Simulation summary

Calculations on As4 Ge1 Hg2 Si1 [I-4, no. 82] with r2SCAN+rVV10 yield an elongation of the equilibrium crystal shape of 1.02, a flatness of the equilibrium crystal habit of 1, a proportion of the equilibrium particle surface occupied by the dominant facet type of 23 %, a weighted surface energy of the Wulff shape of 0.67 J/m², a nanoparticle formation energy (size 5 nm) of 0.112 eV/atom and a Wulff shape sphericity Ψ of 0.97. With r2SCAN meta-GGA, we obtain for Na2 O9 W3 [P-3m1, no. 164] an elongation of the equilibrium crystal shape of 1.08, a flatness of the equilibrium crystal habit of 1, a proportion of the equilibrium particle surface occupied by the dominant facet type of 32 %, a weighted surface energy of the Wulff shape of 1.204 J/m², a nanoparticle formation energy (size 5 nm) of -2.215 eV/atom and a Wulff shape sphericity Ψ of 0.95. With r2SCAN meta-GGA, we obtain for Co5 Fe11 [P4/mmm, no. 123] an elongation of the equilibrium crystal shape of 1, a flatness of the equilibrium crystal habit of 1, a proportion of the equilibrium particle surface occupied by the dominant facet type of 27 %, a weighted surface energy of the Wulff shape of 2.77 J/m², a nanoparticle formation energy (size 5 nm) of 0.091 eV/atom and a Wulff shape sphericity Ψ of 0.97. With r2SCAN meta-GGA, we obtain for Ga1 Ta1 Zn2 [P4/mmm, no. 123] an elongation of the equilibrium crystal shape of 1, a flatness of the equilibrium crystal habit of 1.04, a weighted surface energy of the Wulff shape of 1.75 J/m², a nanoparticle formation energy (size 5 nm) of 0.018 eV/atom and a Wulff shape sphericity Ψ of 0.94. Calculations on Ag3 Bi8 S13 [C2/m, no. 12] with r2SCAN+rVV10 yield an elongation of the equilibrium crystal shape of 1.21, a flatness of the equilibrium crystal habit of 1.01, a proportion of the equilibrium particle surface occupied by the dominant facet type of 32 %, a weighted surface energy of the Wulff shape of 0.463 J/m², a nanoparticle formation energy (size 5 nm) of -0.266 eV/atom and a Wulff shape sphericity Ψ of 0.92. With r2SCAN meta-GGA, we obtain for Na4 Np1 Se5 [I4/m, no. 87] an elongation of the equilibrium crystal shape of 1.22, a flatness of the equilibrium crystal habit of 1, a proportion of the equilibrium particle surface occupied by the dominant facet type of 69 %, a weighted surface energy of the Wulff shape of 0.27 J/m², a nanoparticle formation energy (size 5 nm) of -1.194 eV/atom and a Wulff shape sphericity Ψ of 0.82. With r2SCAN meta-GGA, we obtain for Ga2 Ni1 Sc1 [Cmcm, no. 63] an elongation of the equilibrium crystal shape of 1.04, a flatness of the equilibrium crystal habit of 1.095, a proportion of the equilibrium particle surface occupied by the dominant facet type of 35 %, a weighted surface energy of the Wulff shape of 1.61 J/m², a nanoparticle formation energy (size 5 nm) of -0.493 eV/atom and a Wulff shape sphericity Ψ of 0.96. With r2SCAN+rVV10, we obtain for As2 Ni4 Sr1 [R-3m, no. 166] an elongation of the equilibrium crystal shape of 1, a flatness of the equilibrium crystal habit of 1.03, a proportion of the equilibrium particle surface occupied by the dominant facet type of 32 %, a weighted surface energy of the Wulff shape of 1.43 J/m², a nanoparticle formation energy (size 5 nm) of -0.339 eV/atom and a Wulff shape sphericity Ψ of 0.96. Calculations on Zn2GeO4 [R-3] with r2SCAN meta-GGA (remark: with most of the surface rearranged) yield an elongation of the equilibrium crystal shape of 1.175, a flatness of the equilibrium crystal habit of 1, a proportion of the equilibrium particle surface occupied by the dominant facet type of 38 %, a weighted surface energy of the Wulff shape of 1.08 J/m², a nanoparticle formation energy (size 5 nm) of -1.631 eV/atom and a Wulff shape sphericity Ψ of 0.94. With r2SCAN+rVV10, we obtain for Ag1 Hg2 In1 S4 [Cm, no. 8] (remark: with most of the surface rearranged) an elongation of the equilibrium crystal shape of 1.3, a flatness of the equilibrium crystal habit of 1.01, a proportion of the equilibrium particle surface occupied by the dominant facet type of 20 %, a weighted surface energy of the Wulff shape of 0.417 J/m², a nanoparticle formation energy (size 5 nm) of -0.273 eV/atom and a Wulff shape sphericity Ψ of 0.94. Calculations on Ir1 O1 Sc3 [Cmcm, no. 63] with r2SCAN meta-GGA yield an elongation of the equilibrium crystal shape of 1.12, a flatness of the equilibrium crystal habit of 1.058, a proportion of the equilibrium particle surface occupied by the dominant facet type of 26 %, a weighted surface energy of the Wulff shape of 1.40 J/m², a nanoparticle formation energy (size 5 nm) of -1.602 eV/atom and a Wulff shape sphericity Ψ of 0.95. With r2SCAN meta-GGA, we obtain for Ba2 Mn1 O3 [C2/c, no. 15] an elongation of the equilibrium crystal shape of 1.16, a flatness of the equilibrium crystal habit of 1.02, a proportion of the equilibrium particle surface occupied by the dominant facet type of 21 %, a weighted surface energy of the Wulff shape of 0.72 J/m², a nanoparticle formation energy (size 5 nm) of -2.455 eV/atom and a Wulff shape sphericity Ψ of 0.92.